First-principles data

near-interfacial V_O defect with one F atom added, a-Hf₀.₅Zr₀.₅O₂ on a-SiO₂, in the amorphous Hf₀.₅Zr₀.₅O₂, 0.3 Å away from interface 1
functional: TASK
remark: one site in one model; shallow levels aren't counted; includes a wider rearrangement of the stack; its depth differs with its charge
stable charge with the Fermi level at the VBM of amorphous Hf0.5Zr0.5O2: 1 e
stable charge with the Fermi level at the CBM of amorphous Hf0.5Zr0.5O2: -1 e